Calculated properties

With r²SCAN molecular dynamics, we obtain for the recoil ejection of SiBr from the surface of initially clean Si(100)-p(2×2) (asymmetric dimers) with 1.7 Br/nm² added (COM kick to SiBr along the outward normal, E$_{recoil}$ = 16.93 eV, 3 Si-Si bonds to slab, group's Si at depth 2.08 Å from topmost atom, A$_{cell}$ = 1.18 nm², T = 0 K, one run) a magnetic moment within the SiBr's atomic spheres (at 9.5 fs) of 0.00 μB, a magnetic moment within the SiBr's atomic spheres (at 19.47 fs) of 0.00 μB, a magnetic moment within the SiBr's atomic spheres (at 29.74 fs) of 0.28 μB, a magnetic moment within the SiBr's atomic spheres (at 40.39 fs) of 0.24 μB, a magnetic moment within the SiBr's atomic spheres (at 53.41 fs) of 0.19 μB and a magnetic moment within the SiBr's atomic spheres (at 65.24 fs) of 0.21 μB.